{"compound": "cobalt ferrite", "space_group": "Fd-3m", "system": "+1.5% biaxial strain in the (001) plane", "measured": "unstrained CoFe2O4 (inverse spinel, Fd-3m): saturation moment per atom = 0.529 μB (extrapolated to 0 K)", "method": "LAK", "net magnetic moment μ [μ_B/atom]": 1.9}
{"compound": "C14 Laves phase TiFe2", "space_group": "P63/mmc", "system": "+3.6% uniaxial strain along [0001]", "method": "DFT-r2SCAN", "remark": "doubtful", "net magnetic moment μ [μ_B/atom]": 1.1}
{"compound": "VGe3", "space_group": "Pm-3n", "system": "+1.5% uniaxial strain along [111]", "method": "DFT (LDA)", "net magnetic moment μ [μ_B/atom]": 0.4}
{"compound": "H2MnFeO4", "space_group": "Pmc21", "system": "at 6 GPa", "method": "DFT-PBEsol", "net magnetic moment μ [μ_B/atom]": 0.2}